Computed values

r2SCAN gives MgRuB [Fddd, No. 70] a ΔHf of -0.3 eV atom⁻¹.